DFT results

bare β-Si3N4(0001), surface Si atom (bonded to 3 N, and to Cl of the adsorbate; 0.3 Å below the adsorbate-free surface's top heavy atom; one of 2 alike) beside intact adsorbed SiCl4, coverage 0.67 per nm² by r2SCAN+rVV10 (remark: the surface is metastable, as it has a lower form; at best metastable, as a reacted form is lower) => Si-N bond length (min) 1.61 Å, longest Si–N bond 1.76 Å, Si–Cl(ads) bond length 2.28 Å